[LDA] ordered In0.5Ga0.5S0.5Se0.5, 2D sheet, two layers, turned 180°, Se over S: computed smallest direct gap = 0.989 eV
[LDA] As2CoCuP2 (P-1), 2 + 2 superlattice: average volume per atom = 15.2 Å^3/atom